First-principles data

| formula | symmetry | case | functional | remark | result |
|---|---|---|---|---|---|
| NbBr4 on the Si-terminated (10-12) surface of NbSi2 | - | - | detailed balance with unit sticking on RPBE//rev-vdW-DF2 | the same calculation in rev-vdW-DF2 missed its lab check on binding energies | log10 of the desorption rate constant in s⁻¹ (200 °C) 2.0; log10 of the desorption rate constant in s⁻¹ (300 °C) 4.9; log10 of the desorption rate constant in s⁻¹ (400 °C) 6.8 |
| a-TiO2 slab with 4.1 surface OH per nm² | - | reaction O-[C4H12NSi]* + MoO2Cl2 → O-MoOCl2(O[C4H12NSi])* at a full inhibitor layer of bis(dimethylamino)dimethylsilane (bound by SiMe2(NMe2)2 + H* → SiC4H12N* + C2H7N; 2.0 per nm²), less one molecule per cell,, cell footprint 1.46 nm², gas pressure set to 10 Pa | transition-state theory on optB88-vdW//r2SCAN+rVV10 | not checked against measurements; one patch of a glass that a learned potential made; with estimated vibrations | log10 of the rate constant of the reaction from the adsorbed state in s⁻¹ (400 °C) 5.0 |
| amorphous InGaZnO4 (cooled at 270 K/ps) | - | O atom (of a hydroxyl; neighbours Zn at 2.08 Å (which has 4 O), In at 2.22 Å (6 O), In at 2.25 Å (6 O); H at 0.971 Å; 0.97 Å from the defect) at interstitial H (charge +1; as a hydroxyl; nearest metals In at 2.7 Å, Zn at 2.8 Å, In at 2.8 Å, In at 3.1 Å and In at 3.1 Å) | LAK on r2SCAN geometries | such values missed their lab check; a learned potential made the glass; includes a lasting rearrangement of the glass | quadrupole coupling C_Q of ¹⁷O -6.66 MHz; field-gradient asymmetry η 0.12 |
| beta-Ga2O3 | - | H–vacancy complex (H_i–V_O), 3-fold Ga-coordinated O site, mean distance 1.91 Å, total magnetic moment 1 μB for q = +2 and 0 μB for q = +1, metastable configuration for q = +2 | HSE | one charge is never the lowest (negative U); the pair isn't bound at some charges; such energies were too low in their lab check | vertical emission energy if radiative (electron capture at charge +2) 2.73 eV |
| 4H-CSi | P6_3mc | O–B complex (O_i–B_C), 4H polytype, charge 0, spin 1/2, on the hexagonal site of C, about Cs symmetry, nucleus: Si with 3 C at 1.87 to 1.89 Å and 1 B at 1.89 Å, 1.89 Å from the atom with the most spin, mean of 2 alike | HSE | this charge is never the stable one; the isotropic part lacks core polarization | principal ²⁹Si hyperfine value (smallest in size) 17.9 MHz; principal ²⁹Si hyperfine value (middle in size) 19.4 MHz; principal ²⁹Si hyperfine value (largest in size) 22.0 MHz |
| cubic CoSi | P2_13 | randomly distributed C_Si substitutional defects, 12.0 defects per 100 lattice sites, i.e. 24% of the Si sublattice | GGA-PBEsol | many defects may have changed form on relaxing; not fully relaxed | density 6.79 g/cm³; volume change from the perfect crystal with as many sites (uncertain by 0.5 points or more) -3.6 % |
| the aqueous cleavage of the Si-N bond of Si(OH)2F-NHSiH3 (a cluster model of silicon nitride) by HF | - | 3 further explicit waters, etchant at 1 mol/L, associative path | r2SCAN-D4/SMD//B3LYP-D4 | this method missed its lab check; ωB97M-V's Si-N barriers are far below those from measured etch rates | Gibbs energy barrier at 25 °C (largest rise from the reactants or any minimum reached first) 33.2 kJ/mol; log10 of the Eyring rate per bond in s⁻¹ (25 °C, 1 mol/L of etchant) 7.0 |
| gaseous CuClBr | - | name: bromochlorocopper | r2SCAN-D4//ωB97X-D3(BJ) | not checked against measurements | adiabatic ionization energy (the cation is rearranged) 10.90 eV |
| tetragonal (P42/nmc) ZrO2 with In on 3.12% of the cation sites and Ta on 3.12% of the cation sites | - | stress-free, one quasi-random Zr30InTaO64 cell | r2SCAN+rVV10 | - | mean Bader charge of In 2.03 e; mean Bader charge of Zr 2.70 e; mean Bader charge of Ta 3.01 e; mean Bader charge of O -1.34 e |
| clean Ru(0001) compared with amorphous HfO2 with an OH density of 6.7 nm⁻² | - | initial uptake of tricarbonyl(trimethylenemethane)ruthenium after the inhibitor (dimethylamino)trimethylsilane (100 Pa; a full layer wherever it stays), precursor supplied at 10 Pa | transition-state theory on rev-vdW-DF2//r2SCAN+rVV10 (no better than guessing on published processes) | this method missed its lab check on sticking probabilities; first steps on ideal surfaces, not a film's selectivity; one patch of a glass that a learned potential made; the limits are for a further step that takes 1 s or no time; this approach missed its lab check on selectivity; uptake on HfO2 is rough; uptake on Ru(0001) is rough | lower limit of log10 of the uptake rate on Ru(0001) over that on HfO2 (150 °C) 8.3; lower limit of log10 of the uptake rate on Ru(0001) over that on HfO2 (250 °C) 6.7; upper limit of log10 of the uptake rate on Ru(0001) over that on HfO2 (150 °C) 10.5; upper limit of log10 of the uptake rate on Ru(0001) over that on HfO2 (250 °C) 10.9 |
| gas-phase reaction Sn(OEt)4 → Sn(OH)(OEt)3 + C2H4 | - | - | CCSD(T)//PBE0-D3(BJ) | not checked against measurements | activation enthalpy at 298 K (one step) 253.7 kJ/mol |
| gas-phase dissociative ionization e⁻ + SiEt(NMe2)3 → Si(NMe2)3⁺ + C2H5 + 2 e⁻ | - | - | B2GP-PLYP-D3(BJ)//ωB97X-D3(BJ) | not checked against measurements | thermochemical threshold energy at 0 K 8.47 eV |